Compound, Symmetry, Case, Functional, Remark, CBM depth below vacuum [eV], experiment
BiSb3Te6, -, 2D form, HSE06@PBE, -, 4.04, -
W3Se5S, -, 2D form, LDA, doubtful, 3.69, -
GeSi5, Imm2, "(010) surface, 17.4 Å film, hydrogen-capped", LDA, -, 3.93, -
InGaAsSb, Pmm2, "(010) surface, 11.0 Å film", LDA, -, 4.54, -
black As, -, "2D form, 2-layer-thick film", LDA, -, 4.22, -
In2SeS, #164, "2D form, 2-layer-thick film", HSE06@PBE, -, 4.29, -
AgBiS2, #166, "(11-20) surface plane, 8.3 Å slab", PBEsol+D3(BJ), -, 3.50, -
chalcopyrite CuAlS2, #122, "(110) surface plane, 3.7 Å slab", r2SCAN, -, 2.99, -
hexagonal CdSe, -, "(11-20) surface plane, 4.3 Å slab", PBEsol, -, 3.75, CdSe (P63mc): electron affinity = 4.95 eV (approximate value)
GeSi2C2Sn, #119, "(100) surface plane, 3.5 Å slab", r2SCAN, -, 3.60, -
HfZrO4, #59, "(100) surface plane, 8.9 Å slab", PBEsol, -, 2.05, -
vacancy-ordered double perovskite Cs2PbCl6, Fm-3m, "(110) surface, 3.8 Å film", HSE06@PBE, -, 5.25, -